Simulation summary

the learned potential PET-MAD, at its own relaxed structure and not DFT's run on PdH₂ in Pa3̄ finished: V_0 (MLIP-relaxed structure) = 7.55 A^3/atom, formation energy from a machine learning potential at its own optimized geometries = 0.096 eV/atom, energy relative to competing phases from a machine-learning potential at its own optimized geometries = 152 meV per atom